{"formula": "Ra3SeS2", "sg": "P-3m1", "xc": "r²SCAN+rVV10", "average Ra Bader charge [e]": 1.49, "average Se Bader charge [e]": -1.46, "average S Bader charge [e]": -1.50}
{"formula": "Cr2Ni3Rh3", "sg": "Pmmm", "xc": "r²SCAN", "average Cr Bader charge [e]": 0.94, "average Ni Bader charge [e]": -0.10, "average Rh Bader charge [e]": -0.53}
{"formula": "vaterite CaCO₃", "sg": "C2/c", "xc": "r²SCAN", "average Ca Bader charge [e]": 1.67, "average C Bader charge [e]": 2.38, "average O Bader charge [e]": -1.35}
{"formula": "Li₂PdRhF₈", "sg": "Cmmm", "xc": "r²SCAN", "average Li Bader charge [e]": 0.93, "average Pd Bader charge [e]": 1.60, "average Rh Bader charge [e]": 1.73, "average F Bader charge [e]": -0.65}
{"formula": "Zr3Cu", "sg": "P4/mmm", "xc": "r²SCAN", "average Zr Bader charge [e]": 0.42, "average Cu Bader charge [e]": -1.26}
{"formula": "Mn₂HfSe₆", "sg": "C2/m", "xc": "r²SCAN+rVV10", "average Mn Bader charge [e]": 1.15, "average Hf Bader charge [e]": 2.06, "average Se Bader charge [e]": -0.73}
{"formula": "Y₂CoZn", "sg": "Amm2", "xc": "r²SCAN", "average Y Bader charge [e]": 1.44, "average Co Bader charge [e]": -1.58, "average Zn Bader charge [e]": -1.31}
{"formula": "ordered TiGe₀.₂₅Si₁.₇₅", "sg": "I2₁2₁2₁", "xc": "r²SCAN", "average Ti Bader charge [e]": 1.26, "average Ge Bader charge [e]": -0.66, "average Si Bader charge [e]": -0.62}
{"formula": "Rb3As2Br9", "sg": "P-3m1", "xc": "r²SCAN+rVV10", "average Rb Bader charge [e]": 0.87, "average As Bader charge [e]": 1.04, "average Br Bader charge [e]": -0.52}
{"formula": "Ca₂NiF₆", "sg": "P4₂/mnm", "xc": "r²SCAN+U", "average Ca Bader charge [e]": 1.68, "average Ni Bader charge [e]": 1.51, "average F Bader charge [e]": -0.81}
{"formula": "C₈H₁₂Cu₂O₈P₂", "sg": "P2₁/c", "xc": "r²SCAN+rVV10", "average Cu Bader charge [e]": 1.27, "average H Bader charge [e]": 0.26, "average C Bader charge [e]": -0.20, "average P Bader charge [e]": 3.64, "average O Bader charge [e]": -1.42}
{"formula": "Fr₂U₃S₆", "sg": "C2/m", "xc": "r²SCAN+rVV10", "average Fr Bader charge [e]": 0.82, "average U Bader charge [e]": 1.99, "average S Bader charge [e]": -1.27}